According to r2SCAN+SOC, the point defect Hf$_\text{Y}$ (next to 6 S) in monoclinic Y$_6$Se$_2$S$_3$ (C2/m, No. 12) (1 in 18) (remark: doubtful: it includes the strain energy of another functional's geometry) has a substitution energy E$_{sub}$ of 2.3 eV.

According to DFT (r2SCAN), the point defect Hg$_\text{Al}$ in tetragonal ordered In$_{0.4}$Ga$_{0.2}$Al$_{0.4}$As (I-4m2, No. 119) (1 in 6) has a substitution energy E$_{sub}$ of 2.1 eV.

At the SevenNet-0+D3(BJ) (machine-learned potential) level, the point defect Li$_\text{W}$ in 2H-tungsten(IV) sulfide (P6$_3$/mmc, No. 194) (1 in 8) shows a substitution energy E$_{sub}$ of 2.1 eV.

At the hybrid DFT (HSE06) level, Ga substituting for Al in antiperovskite La3AlN (Pm-3m) (1 in 8) shows a substitution energy E$_{sub}$ of -0.3 eV.

At the DFT-PBEsol level, the point defect P$_\text{N}$ (next to 2 Fe) in monoclinic calcium iron nitride (Ca$_2$FeN$_2$) (C2/m, No. 12) (1 in 12) (remark: not the ground state) shows a substitution energy E$_{sub}$ of 0.8 eV.

At the DFT (r2SCAN) level, Ru substituting for As in InAsS4 (I-4) (1 in 5) shows a substitution energy E$_{sub}$ of 0.6 eV.

At the DFT-PBEsol level, the point defect Sc$_\text{Nb}$ (site 1 of 2) in β-bismuth orthoniobate (1 in 4) shows a substitution energy E$_{sub}$ of 1.5 eV.

According to r2SCAN+D3(BJ)-ATM, the point defect Cd$_\text{Hg}$ in monoclinic copper mercury fluoride (CuHgF$_5$) (C2/m, No. 12) (1 in 4) has a substitution energy E$_{sub}$ of -2.6 eV.

At the SevenNet-l3i5 (machine-learned potential) level, the point defect Al$_\text{Si}$ in gittinsite (CaZrSi$_2$O$_7$) (1 in 6) shows a substitution energy E$_{sub}$ of 1.9 eV.

At the MACE-MPA-0 (machine-learned potential) level, the point defect Mn$_\text{Ti}$ in cubic intermetallic ZrTiMoCu (F-43m, No. 216) (1 in 8) shows a substitution energy E$_{sub}$ of 1.0 eV.

According to DFT-PBEsol, the point defect Al$_\text{Zn}$ in monoclinic ZnTiSiO$_5$ (Cc, No. 9) (1 in 4) has a substitution energy E$_{sub}$ of -2.1 eV.

At the r2SCAN+D4 level, Al substituting for B (site 5 of 5) in SrCaH2B5O10Cl (P1) (1 in 10) (remark: doubtful: it includes the strain energy of another functional's geometry) shows a substitution energy E$_{sub}$ of -0.1 eV.